First-principles data

1. amorphous InGaZnO4 generated with a cooling rate of 3 K/ps, O atom (bonded to 1 In, 1 Ga and 1 Zn; 3.93 Å from the defect) at an O vacancy (charge 0; the missing O was bonded to 2 In and 1 Zn; nearest metals In at 1.8 Å, In at 1.9 Å, Zn at 2.0 Å, Ga at 3.0 Å and Zn at 3.4 Å): r2SCAN (remark: not checked against measurements; a learned potential made the glass; with the core hole its sign may differ) initial-state O 1s core-level shift (CLS) from the mean O binding energy in the defect-free film -0.51 eV, initial-state chemical shift of the O 1s XPS binding energy from the same atom's defect-free value -0.18 eV